Computed values

Calculations on the tetragonal CaCu2Mg2 (1 0 0) surface in I4/mmm (t_film = 6.2 Å) with HSE06 (remark: doubtful: it includes the strain energy of another functional's geometry) yield a surface energy of 0.8 J m⁻². With vdW-DF2, we obtain for the (100) surface of MnFe7 in I4/mmm (3.9 Å film) (remark: doubtful: it includes the strain energy of another functional's geometry) a surface energy of 2.2 J m⁻². Calculations on the tetragonal Bi4SeY5 (1 0 0) surface in I4/m (t_film = 4.8 Å) with r²SCAN yield a surface energy of 0.8 J m⁻². Calculations on the (010) surface of Ge3SSeTe in Cm (4.0 Å film) with LDA (remark: doubtful: it includes the strain energy of another functional's geometry) yield a surface energy of 0.4 J m⁻².